{"compound": "CdSnGeO5", "space_group": "C2/c", "method": "HLE17", "remark": "doubtful", "harmonic mean of the directional hole effective masses [mₑ]": 3.844}
{"compound": "CaPtO3", "space_group": "Cmcm", "method": "LMBJ", "harmonic mean of the directional hole effective masses [mₑ]": 2.520}